Simulation summary

crystal, space group, system, functional, result
CoV₄Ta₅, P4/mmm, using the Ta₅Mn₄Co cell parameters, PBEsol, mean distance to the nearest neighbour 2.613 Å; mean distance from the V site to its 8 nearest neighbours 2.633 Å
ordered Ga₀.₄Al₀.₆P₀.₂As₀.₈, Imm2, using the In₂Al₃PAs₄ cell parameters, r²SCAN, mean distance to the nearest neighbour 2.504 Å; mean distance from the Ga site to its 4 nearest neighbours 2.514 Å
Sb2Se2Te, R3m, +2.4% shear strain between [11-20] and [0001], HSE06+D3, mean distance to the nearest neighbour 2.883 Å; shortest distance from Sb to its first shell of neighbours 2.792 Å; longest distance from Sb to its first shell of neighbours 2.998 Å
ordered Hg₀.₈Zn₀.₂Se₀.₂Te₀.₈, Cm, using the Cd₄ZnSeTe₄ cell parameters, PBEsol, mean distance to the nearest neighbour 2.667 Å; mean distance from the Hg site to its 4 nearest neighbours 2.776 Å
21R-SiC, R3m, "-3% uniaxial strain along [1-100], other dimensions held", PBEsol, mean distance to the nearest neighbour 1.855 Å; shortest distance from Si to its first shell of neighbours 1.854 Å; longest distance from Si to its first shell of neighbours 1.885 Å
In₂NAs, R3m, using the In₂NSb cell parameters, r²SCAN, mean distance to the nearest neighbour 2.377 Å; mean distance from the As site to its 4 nearest neighbours 2.698 Å
Ir2CuAl4, R-3m, "+1.5% biaxial strain in the (0001) plane, other dimensions held", r²SCAN, mean distance to the nearest neighbour 2.523 Å; shortest distance from Ir to its first shell of neighbours 2.511 Å; longest distance from Ir to its first shell of neighbours 2.912 Å
Pt3S2Te2Se2, -, "sheet, +1% biaxial strain in its plane", r²SCAN, mean distance to the nearest neighbour 2.484 Å; height between the outermost atoms 3.251 Å; shortest distance from Pt to its first shell of neighbours 2.395 Å; longest distance from Pt to its first shell of neighbours 2.692 Å